Calculated properties

DFT (r2SCAN) predicts that an O atom (bonded to 3 Ga at 1.87 to 1.91 Å) (the higher in coupling of 2 such) in Ga2O3 (amorphous) (defect-free, quenched sample 5) (remark: such values missed their lab check; a learned potential made the glass) has a quadrupole coupling C_Q of ¹⁷O of 5.82 MHz and a field-gradient asymmetry η of 0.16.
LAK on r2SCAN geometries predicts that an O atom (bonded to 3 In and 1 Zn; 3.01 Å from the defect) at an O vacancy holding one H (charge -1; as H on metal; the missing O was bonded to 4 In; nearest metals In at 1.7 Å, In at 2.4 Å, In at 2.4 Å, In at 2.8 Å and Zn at 3.4 Å) in amorphous In-Zn mixed oxide with a molar In-to-Zn ratio of 5:1 (remark: such values missed their lab check; a learned potential made the glass; metals trap two of the electrons, and in HSE06 such forms are almost never as stable as charge +1) has a quadrupole coupling C_Q of ¹⁷O of 2.40 MHz.
HSE06 on r2SCAN geometries predicts that an O atom (bonded to 2 In and 1 Zn at 1.86 to 2.13 Å) in a-In–Ga–Zn–O with cation ratio In:Ga:Zn = 10:1:1 (defect-free, quenched sample 7) (remark: such values missed their lab check; a learned potential made the glass) has a quadrupole coupling C_Q of ¹⁷O of 3.67 MHz.
DFT (r2SCAN) predicts that an O atom (bonded to 3 In and 1 Ga; 3.23 Å from the defect) at interstitial H (charge +1; as a hydroxyl; nearest metals In at 2.5 Å, In at 2.6 Å, Ga at 2.6 Å, In at 3.0 Å and In at 3.3 Å) in amorphous In-Ga mixed oxide with a molar In-to-Ga ratio of 2:1 (remark: such values missed their lab check; a learned potential made the glass) has a quadrupole coupling C_Q of ¹⁷O of 2.00 MHz and a field-gradient asymmetry η of 0.27.
LAK on r2SCAN geometries gives an O atom (bonded to 2 Ga and 1 Zn; 3.34 Å from the defect) at an O vacancy (charge 0; the missing O was bonded to 2 In and 1 Ga; nearest metals Zn at 1.5 Å, Ga at 1.8 Å, In at 2.2 Å, In at 2.4 Å and In at 3.7 Å) in a-In–Ga–Zn–O with cation ratio In:Ga:Zn = 1:2:1 (remark: such values missed their lab check; a learned potential made the glass) a quadrupole coupling C_Q of ¹⁷O of 4.64 MHz.
DFT (r2SCAN) gives an O atom (bonded to 2 In and 1 Zn; 3.88 Å from the defect) at interstitial H (charge -1; as a hydroxyl; nearest metals In at 2.4 Å, In at 2.6 Å, Zn at 2.7 Å, Zn at 2.7 Å and In at 2.8 Å) in amorphous In-Zn mixed oxide with a molar In-to-Zn ratio of 2:1 (remark: such values missed their lab check; a learned potential made the glass; it may ionize in a larger cell; metals trap two of the electrons, and in HSE06 such forms are almost never as stable as charge +1; the sign means little, as η is near 1) a quadrupole coupling C_Q of ¹⁷O of -4.03 MHz and a field-gradient asymmetry η of 0.99.
HSE06 on r2SCAN geometries gives an O atom (bonded to 3 Ga; to 2 Ga and 1 Zn without the defect; 1.63 Å from the defect) at an O vacancy (charge +2; the missing O was bonded to 3 Ga; nearest metals Ga at 1.9 Å, Ga at 2.2 Å, Ga at 2.3 Å, Ga at 3.0 Å and Ga at 3.5 Å) in amorphous Ga-Zn mixed oxide with a molar Ga-to-Zn ratio of 5:1 (remark: such values missed their lab check; a learned potential made the glass) a quadrupole coupling C_Q of ¹⁷O of 5.59 MHz.
LAK on r2SCAN geometries gives an O atom (bonded to 2 Ga and 2 Zn; 3.08 Å from the defect) at an O vacancy with one H 3.6 Å away (charge -1; as H on metal; the missing O was bonded to 2 Ga and 1 Zn; the metals nearest to the vacant site are Ga at 1.5 Å, Ga at 1.6 Å, Zn at 2.1 Å, Ga at 3.2 Å and Ga at 3.2 Å) in amorphous Ga-Zn mixed oxide with a molar Ga-to-Zn ratio of 2:1 (remark: such values missed their lab check; a learned potential made the glass; metals trap two of the electrons; includes a lasting rearrangement of the glass) a quadrupole coupling C_Q of ¹⁷O of -2.87 MHz.
DFT (r2SCAN) gives an O atom (bonded to 1 In and 2 Ga; 3.73 Å from the defect) at an O vacancy with one H 2.2 Å away (charge -1; as H on metal; the missing O was bonded to 3 Ga; the metals nearest to the vacant site are Ga at 1.5 Å, Ga at 1.6 Å, Ga at 2.2 Å, In at 3.2 Å and Ga at 3.4 Å) in amorphous In-Ga mixed oxide with a molar In-to-Ga ratio of 1:5 (remark: such values missed their lab check; a learned potential made the glass; metals trap two of the electrons, and in HSE06 such forms are almost never as stable as charge +1) a quadrupole coupling C_Q of ¹⁷O of 6.74 MHz and a field-gradient asymmetry η of 0.26.
HSE06 on r2SCAN geometries predicts that an O atom (bonded to 1 In and 3 Zn; 4.00 Å from the defect) at interstitial H (charge +1; as a hydroxyl; nearest metals Zn at 2.2 Å, Zn at 2.3 Å, Zn at 2.5 Å, Zn at 2.8 Å and Zn at 2.9 Å) in amorphous In-Zn mixed oxide with a molar In-to-Zn ratio of 1:5 (remark: such values missed their lab check; a learned potential made the glass) has a quadrupole coupling C_Q of ¹⁷O of 3.45 MHz.
HSE06 on r2SCAN geometries gives an O atom (bonded to 2 Ga and 1 Zn; 2.76 Å from the defect) at interstitial H (charge +1; as a hydroxyl; nearest metals Zn at 2.4 Å, Zn at 2.4 Å, Zn at 2.5 Å, Zn at 2.7 Å and In at 2.7 Å) in a-In–Ga–Zn–O with cation ratio In:Ga:Zn = 1:1:4 (remark: such values missed their lab check; a learned potential made the glass) a quadrupole coupling C_Q of ¹⁷O of 4.71 MHz.
HSE06 on r2SCAN geometries predicts that an O atom (bonded to 3 Ga; 3.60 Å from the defect) at an O vacancy (charge +2; the missing O was bonded to 2 Ga and 1 Zn; nearest metals Ga at 2.3 Å, Zn at 2.4 Å, Ga at 2.6 Å, Ga at 3.5 Å and Ga at 3.6 Å) in amorphous In-Ga-Zn oxide (In:Ga:Zn = 1:4:1) (remark: such values missed their lab check; a learned potential made the glass) has a quadrupole coupling C_Q of ¹⁷O of 5.90 MHz.